Simulation summary

When stannite HgCu2GeTe4 (space group I-42m) is calculated with HSEsol, the magnetic moment is 0.00 μB/atom.
When Ta8BiLu7O32 (space group C2) is calculated with r2SCANh, the magnetic moment is 0.00 μB/atom.
We ran r2SCAN on PbAu3Pd4 (space group Fmmm) and found that its magnetic moment is 0.00 μB/atom.
We ran r2SCANh on Bi15GaO24 (space group P1) and found that its magnetic moment is 0.00 μB/atom.